Calculated properties

* WSSe in P-6m2: PET-MAD-S 1.6+D3(BJ) (machine-learned potential) lowest optical phonon at the zone centre (negative if imaginary) 10.65 cm⁻¹
* tetragonal Al2CuCoRu2 in P4/mmm: SevenNet-0 (machine-learned potential) lowest optical phonon at the zone centre (negative if imaginary) 104.8 cm⁻¹
* tetragonal AlCo2Ce2As in P4mm: PET-OMat-S (machine-learned potential) lowest optical phonon at the zone centre (negative if imaginary) 73.27 cm⁻¹
* TiWAl6 in P4/mmm: EAM (force field) (remark: doubtful: it relaxed to a cell whose proportions differ from the given one's by over 8%) lowest optical phonon at the zone centre (negative if imaginary) 84.98 cm⁻¹
* orthorhombic GeSiO4 in Cmmm, (001)-plane biaxial strain: -3%: DFT (PBEsol) lowest optical phonon at the zone centre (negative if imaginary) 171.0 cm⁻¹, mean electronic relative permittivity 3.826
* MnBr2, sheet, +1.5% biaxial strain in its plane: DFT (PBE) lowest optical phonon at the zone centre (negative if imaginary) 76.98 cm⁻¹
* orthorhombic BST 50/50 in Amm2, (001)-plane biaxial strain: +2.4%: r2SCAN meta-GGA lowest optical phonon at the zone centre (negative if imaginary) -209.8 cm⁻¹
* elemental silicon-XII, (0001)-plane biaxial strain: -1%: DFT (PBEsol) lowest optical phonon at the zone centre (negative if imaginary) 109.5 cm⁻¹
* RuNiAl2 in P4/mmm, +1.6% uniaxial strain along [001]: DFT (PBE) lowest optical phonon at the zone centre (negative if imaginary) 157.2 cm⁻¹
* orthorhombic GeZr3O8 in Pmmm: MACE-MPA-0 (machine-learned potential) lowest optical phonon at the zone centre (negative if imaginary) -278.8 cm⁻¹
* orthorhombic NiPtCoFe in Pmmm: PET-OMat-S (machine-learned potential) lowest optical phonon at the zone centre (negative if imaginary) 129.6 cm⁻¹
* Fe3Co2Pt7 in P-4m2: EAM (force field) lowest optical phonon at the zone centre (negative if imaginary) 63.01 cm⁻¹
* cotunnite-type calcium dihydride, (010)-plane biaxial strain: -0.8%: DFT (PBE) lowest optical phonon at the zone centre (negative if imaginary) 119.7 cm⁻¹, mean electronic relative permittivity 4.472, long-wavelength refractive index (mean over directions) 2.115
* CoCu2Ni in P3m1: PET-OMat-S (machine-learned potential) lowest optical phonon at the zone centre (negative if imaginary) 82.31 cm⁻¹
* RuSi2 in Fm-3m, on the lattice of NiSi2: DFT-LDA lowest optical phonon at the zone centre (negative if imaginary) 366.4 cm⁻¹
* KNbH3 in Pm-3m, +2% biaxial strain in the (111) plane: r2SCAN meta-GGA lowest optical phonon at the zone centre (negative if imaginary) 171.4 cm⁻¹